Formula & Space group & Method & Remark & ω$_{max}$(Γ) [cm-1] \\
\hline
Zr$_2$FePt$_3$ & R-3m & MACE-MPA-0 (machine-learned potential) & without LO-TO splitting & 277 \\